{"compound": "Pd2Ba3S", "space_group": "Cmmm, no. 65", "method": "GGA-PBEsol", "magnetic moment [μB/atom]": 0.00}
{"compound": "Mg10N", "space_group": "R-3m, no. 166", "system": "(0001) surface plane", "method": "r²SCAN", "E_surf [J m-2]": 0.68}
{"compound": "BaCeAsP", "space_group": "F-43m", "method": "r2SCAN+rVV10", "magnetic moment [μB/atom]": 0.00}
{"compound": "AlPtNb4Ta2", "space_group": "Pmmm, no. 47", "method": "r²SCAN", "theoretical density [g/cc]": 11.47, "signed distance to the hull of all other phases (positive above) [meV per atom]": 28, "atomization energy per atom [eV per atom]": 6.69, "N(EF) [per eV per atom]": 1.32}